{"formula": "4H-SiC", "sg": "P63mc", "case": "interstitial Au, 4H polytype, charge -1, on the Si site with 4 C at 1.88 to 1.89 Å, atom: Au with 4 C at 2.05 to 2.49 Å and 1 Si at 2.27 Å, part of the defect", "xc": "DFT-r2SCAN", "ground-state partial charge on gold from Bader analysis [e]": -0.24}
{"formula": "SiO2(101) surface in the α-cristobalite phase with a silanol number of 4.9 OH/nm² (single silanols)", "case": "etch step (*NH)Si(CH3)3 + HF(g) → *NH2 + SiF(CH3)3(g) (HF breaking the last Si-N back bond), 1.63 nm² cell", "xc": "transition-state theory on RPBE//r2SCAN+rVV10", "remark": "r2SCAN+rVV10 missed its lab check on barriers; a higher saddle may lie on the way; the saddle covers only a later part of the step", "log10 of the reaction rate per free site in s⁻¹ from the gas phase at 1 Torr and 25 °C": -3.8, "log10 of the reaction rate per free site in s⁻¹ from the gas phase at 1 Torr and 250 °C": -1.6, "log10 of the reaction rate per free site in s⁻¹ from the gas phase at 1 Torr and 600 °C": -0.3, "base-10 logarithm of the first-order rate constant in s⁻¹ for reaction of the adsorbed reactant at 25 °C": 0.9, "base-10 logarithm of the first-order rate constant in s⁻¹ for reaction of the adsorbed reactant at 250 °C": 5.9, "base-10 logarithm of the first-order rate constant in s⁻¹ for reaction of the adsorbed reactant at 600 °C": 8.6}